First-principles data

At the G0W0@r2SCAN level, Ba₃SiO₅ (space group No. 140) shows an offset of the lowest direct bandgap above the fundamental bandgap in one-shot GW before excitonic corrections of 0.03 eV. At the G0W0@r2SCAN level, Zn3MoN4 (space group Pmn21) shows an offset of the lowest direct bandgap above the fundamental bandgap in one-shot GW before excitonic corrections of 0.23 eV. At the G0W0@r2SCAN level, argutite (GeO₂) shows an offset of the lowest direct bandgap above the fundamental bandgap in one-shot GW before excitonic corrections of 0.00 eV. At the G0W0@r2SCAN level, Sr₃GeO₅ (space group No. 108) shows an offset of the lowest direct bandgap above the fundamental bandgap in one-shot GW before excitonic corrections of 0.02 eV. According to G0W0@r2SCAN, orthorhombic inverse perovskite Ca₃GeO (space group No. 62) has an offset of the lowest direct bandgap above the fundamental bandgap in one-shot GW before excitonic corrections of 0.00 eV. At the G0W0@r2SCAN level, TiO₂-II shows an offset of the lowest direct bandgap above the fundamental bandgap in one-shot GW before excitonic corrections of 0.09 eV. According to G0W0@r2SCAN, ZnMoO4 (space group P2/c) has an offset of the lowest direct bandgap above the fundamental bandgap in one-shot GW before excitonic corrections of 0.00 eV. According to G0W0@r2SCAN, the sodium vanadium oxide Na₃VO₄ (space group No. 31) has an offset of the lowest direct bandgap above the fundamental bandgap in one-shot GW before excitonic corrections of 0.05 eV. According to G0W0@r2SCAN, hexagonal perovskite NiBaO₃ has an offset of the lowest direct bandgap above the fundamental bandgap in one-shot GW before excitonic corrections of 0.08 eV. According to G0W0@r2SCAN, the silver indium fluoride Ag₃InF₆ (space group No. 14) has an offset of the lowest direct bandgap above the fundamental bandgap in one-shot GW before excitonic corrections of 0.00 eV. According to G0W0@r2SCAN, the zirconium tungsten oxide ZrW₂O₈ (space group No. 15) has an offset of the lowest direct bandgap above the fundamental bandgap in one-shot GW before excitonic corrections of 0.02 eV. According to G0W0@r2SCAN, the cesium hafnium fluoride Cs₂HfF₆ (space group No. 164) has an offset of the lowest direct bandgap above the fundamental bandgap in one-shot GW before excitonic corrections of 0.00 eV. According to G0W0@r2SCAN, clinopyroxene ZnCaGe₂O₆ (space group No. 15) has an offset of the lowest direct bandgap above the fundamental bandgap in one-shot GW before excitonic corrections of 0.18 eV. At the G0W0@r2SCAN level, verbeekite (PdSe₂) shows an offset of the lowest direct bandgap above the fundamental bandgap in one-shot GW before excitonic corrections of 0.06 eV. At the G0W0@r2SCAN level, Ag2HgGeTe2S2 (space group C2) shows an offset of the lowest direct bandgap above the fundamental bandgap in one-shot GW before excitonic corrections of 0.00 eV. At the G0W0@r2SCAN level, the calcium lutetium oxide CaLu₂O₄ (space group No. 62) shows an offset of the lowest direct bandgap above the fundamental bandgap in one-shot GW before excitonic corrections of 0.00 eV. According to G0W0@r2SCAN, defect chalcopyrite Ga₂ZnTe₄ (space group No. 82) has an offset of the lowest direct bandgap above the fundamental bandgap in one-shot GW before excitonic corrections of 0.15 eV. According to G0W0@r2SCAN, the magnesium titanium oxide Mg₆TiO₈ (space group No. 225) has an offset of the lowest direct bandgap above the fundamental bandgap in one-shot GW before excitonic corrections of 0.03 eV. At the G0W0@r2SCAN level, CdCN₂ (space group No. 166) shows an offset of the lowest direct bandgap above the fundamental bandgap in one-shot GW before excitonic corrections of 0.02 eV. According to G0W0@r2SCAN, the sodium lutetium sulfide NaLuS₂ (space group No. 166) has an offset of the lowest direct bandgap above the fundamental bandgap in one-shot GW before excitonic corrections of 1.05 eV. At the G0W0@r2SCAN level, GaN₅O₁₄ (space group No. 5) shows an offset of the lowest direct bandgap above the fundamental bandgap in one-shot GW before excitonic corrections of 0.00 eV. According to G0W0@r2SCAN, Mg₃TeSe₂ (space group No. 9) has an offset of the lowest direct bandgap above the fundamental bandgap in one-shot GW before excitonic corrections of 0.01 eV. At the G0W0@r2SCAN level, the bismuth scandium oxide Bi₃ScO₆ (space group No. 148) shows an offset of the lowest direct bandgap above the fundamental bandgap in one-shot GW before excitonic corrections of 0.14 eV. At the G0W0@r2SCAN level, Ca₂Ge₃O₈ (space group No. 12) shows an offset of the lowest direct bandgap above the fundamental bandgap in one-shot GW before excitonic corrections of 0.34 eV. At the G0W0@r2SCAN level, Al₂Ge₂O₇ (space group No. 15) shows an offset of the lowest direct bandgap above the fundamental bandgap in one-shot GW before excitonic corrections of 0.00 eV. At the G0W0@r2SCAN level, Na₆O₉S₂ (space group No. 225) shows an offset of the lowest direct bandgap above the fundamental bandgap in one-shot GW before excitonic corrections of 0.02 eV. According to G0W0@r2SCAN, ordered Cd₀.₇₅Zn₀.₂₅S (space group No. 215) has an offset of the lowest direct bandgap above the fundamental bandgap in one-shot GW before excitonic corrections of 0.00 eV. According to G0W0@r2SCAN, AsTeS2 (space group P1) has an offset of the lowest direct bandgap above the fundamental bandgap in one-shot GW before excitonic corrections of 0.16 eV. According to G0W0@r2SCAN, the potassium magnesium oxide K₂Mg₂O₃ (space group No. 14) has an offset of the lowest direct bandgap above the fundamental bandgap in one-shot GW before excitonic corrections of 0.00 eV. According to G0W0@r2SCAN, wolframite InTaO4 (space group P2/c) has an offset of the lowest direct bandgap above the fundamental bandgap in one-shot GW before excitonic corrections of 0.21 eV. According to G0W0@r2SCAN, monoclinic Sm₂O₃ (remark: 4f levels left out) has an offset of the lowest direct bandgap above the fundamental bandgap in one-shot GW before excitonic corrections of 0.14 eV. According to G0W0@r2SCAN, Ga2MoO6 (space group Pbcn) has an offset of the lowest direct bandgap above the fundamental bandgap in one-shot GW before excitonic corrections of 0.00 eV.